First-principles data

- Zr at the Si site near the interface of orthorhombic Hf₀.₅Zr₀.₅O₂(100) on a-SiO₂, 4-coordinated site (all O) in amorphous SiO₂, 1.1 Å away from interface 1: r2SCAN meta-GGA (remark: one site in one model; shallow levels aren't counted) equilibrium defect charge state for EF at the orthorhombic Hf₀.₅Zr₀.₅O₂ VBM 2 e, most stable charge state for EF at the conduction band minimum of orthorhombic Hf₀.₅Zr₀.₅O₂ 0.00 e